Simulation summary

SevenNet-l3i5 (machine-learned potential) gives LaSrO4 [C2/m] (ordered C2/m structure with 54% unlike-atom pairs) a volume of 16.7 Å³/atom.
DFT-LDA predicts that NiCu3Te4 [P-43m] has a density of states within about 0.2 eV of the Fermi level of 0.614 states/eV per atom.
DFT (PBEsol) gives Ta3NaLi2O9 [P-3m1] a hole mass (harmonic mean over directions) of 1.688 m_e.
PET-OMat-S (machine-learned potential) gives TiNb3C2N2 [P3m1] a shear modulus (Hill average) of 131.7 GPa, a Young's modulus (Hill average) of 340.7 GPa, an elastic constant C11 of 499.2 GPa, an elastic constant C12 of 171.8 GPa, an elastic constant C13 of 154.1 GPa and an elastic constant C33 of 520.5 GPa.